Simulation summary

Task: estimate the HSE06@PBE result for zinc-blende SnC (+1.6% strain along the [110] axis, no transverse cell relaxation).
Answer: calculated smallest valence-to-conduction band gap at the same k-point 1.396 eV

Q: What does PBEsol give for rhombohedral Al4C3 in R-3m (+3% biaxial strain in the (0001) plane, other dimensions held)?
A: The ε(0) is 20.

Task: estimate the PBE result for RuPt3Ni4Si8 in Pm.
Answer: calculated VBM–CBM gap 0.0 eV

Q: What does Tersoff (force field) give for Ge2 Si1 in P3m1, No. 156 (+2% strain along the [112̄0] axis, no transverse cell relaxation)?
A: The strain energy is 4.322 meV/atom and the uniaxial tensile stress (negative in compression) is 3.156 GPa.

Task: estimate the PBE result for rutile FeF₂ (shear strain of +2.25% between the [110] and [001] directions).
Answer: average nearest-neighbor distance 1.995 Å, smallest first-neighbour distance of fluorine 1.995 Å and longest F–neighbour distance in the first coordination sphere 2.166 Å

Q: What does PBE+U give for Ge2 Mg3 Mn1 O8 in P2₁/c, No. 14?
A: The net magnetic moment μ is 0.4 μB per atom.

Task: estimate the PBE result for Cu2InGaSe4 in I-4 (-0.75% biaxial strain in the (110) plane).
Answer: unit-cell edge length c 11.48 Å, ρ_calc 5.453 g/cm³, average nearest-neighbor distance 2.462 Å, smallest first-neighbour distance of selenium 2.428 Å, longest Se–neighbour distance in the first coordination sphere 2.637 Å and strain component in the direction normal to (110) 0.591 %

Q: What does r2SCAN give for Na2BiSbO6 in R3 (-1% biaxial strain in the (0001) plane)?
A: The unit-cell edge length a is 5.403 Å, the unit-cell edge length c is 15.92 Å, the ρ_calc is 5.851 g/cm³, the average nearest-neighbor distance is 2.070 Å, the smallest first-neighbour distance of bismuth is 2.090 Å and the longest Bi–neighbour distance in the first coordination sphere is 2.135 Å.

Task: estimate the LAK result for ordered MgSi₀.₅Ge₀.₅O₃ in R3, No. 146.
Answer: harmonic average of the effective mass of holes over crystal directions 2.250 m₀

Q: What does PET-OMat-S (machine-learned potential) give for ordered Ga₀.₅Al₀.₅P in R3m, No. 160?
A: The B0 is 78 GPa.

Task: estimate the PBEsol result for BaHgS2 in R-3m.
Answer: B0 28 GPa

Task: estimate the LDA result for Fe2 Mn1 in P3̄m1, No. 164.
Answer: wavenumber of the lowest-lying optical phonon at the Brillouin zone centre (negative if imaginary) 155.9 1/cm